DFT results

compound  system  functional  remark  direct multiphonon capture cross-section at 300 K (hole capture at charge +1) [cm²]
monoclinic HfO2  point defect N_O, on the O site with 3 Hf neighbours at a mean 2.08 Å, net spin 1 μB at charge +2 and 0 μB at charge +1, in a metastable form at charge +2  r²SCAN + one-dimensional multiphonon theory with HSE06 coupling  one charge is never the lowest (negative U); the host also self-traps holes; from an extrapolated curve; such values missed their lab check badly, and real capture can be far faster  6.9e-18